Calculated properties

Task: estimate the r2SCAN meta-GGA result for AlB2-type scandium diboride(10-11) surface (top layer B, then Sc).
Answer: directionally averaged tensile surface stress 1.8 N/m